| Crystal | Space group | Theory | Result |
|---|---|---|---|
| Ba2 Ga3 Pd1 Pt4 | P-4m2, no. 115 | r²SCAN | N(E<sub>F</sub>) including spin-orbit coupling 0.45 per eV per atom |
| Co1 Fe3 Ta2 | P6<sub>3</sub>/mmc, no. 194 | r²SCAN | V/N 13.3 Å^3/atom |